First-principles data

Mg_Ga at the 180° (11-20) domain wall in wurtzite GaN, armchair 180° wall, charge state -1, A = 114 Å² per defect, wall moved as a whole and held flat by PBEsol on r²SCAN+rVV10 geometries (remark: not checked against measurements; uncorrected for its images' field, which can attract the wall) -> barrier to the wall stepping through the defect in the more favorable direction 2.103 eV, domain-wall step barrier through the defect, harder direction 2.103 eV, highest overall energy barrier for domain-wall motion past the defect in the easier direction 2.215 eV, overall activation energy for the domain wall to cross the defect, harder direction 2.215 eV
α-cristobalite SiO2(101) with 4.9 single silanols per nm², reaction O-Sn(NMe2)2(OH)* + H2O → O-Sn(NMe2)(OH)2* + HNMe2 (co-reactant's ligand exchange; following O-H* + Sn(NMe2)4 → O-Sn(NMe2)3* + HNMe2 and then O-Sn(NMe2)3* + H2O → O-Sn(NMe2)2(OH)* + HNMe2; the grafted Sn is bonded to one O of the surface), 1.63 nm² cell by transition-state theory on RPBE//r²SCAN+rVV10 (remark: r2SCAN+rVV10 missed its lab check on barriers) -> log10 of the gas-surface reaction rate per available site (s⁻¹) at a reactant partial pressure of 1 Torr and 100 °C -2.7, log10 of the gas-surface reaction rate per available site (s⁻¹) at a reactant partial pressure of 1 Torr and 200 °C -2.1, log10 of the gas-surface reaction rate per available site (s⁻¹) at a reactant partial pressure of 1 Torr and 300 °C -1.7, log10 of the gas-surface reaction rate per available site (s⁻¹) at a reactant partial pressure of 1 Torr and 400 °C -1.4, common logarithm of the rate coefficient in s⁻¹ for reaction from the adsorbed state at T = 100 °C 4.1, common logarithm of the rate coefficient in s⁻¹ for reaction from the adsorbed state at T = 200 °C 5.7